Formula & Space group & Functional & Remark & Enthalpy of mixing ΔH$_{mix}$ from the R3m end members Ti$_2$AlN and Ti$_2$AlC [meV/atom] \\
\hline
monoclinic Ti$_6$Al$_3$C$_2$N & Cm & optB86b-vdW & doubtful: it includes the strain energy of another functional's geometry & -8.524 \\